Simulation summary

GeNiS in #29; HSE06 hybrid DFT; calculated band gap Eg 0.39 eV
F3ISn2 in #20; r2SCAN meta-GGA; volumetric mass density 4.98 g/cm3; ΔE vs. competing phases -7 meV/atom; E_coh per atom 3.68 eV per atom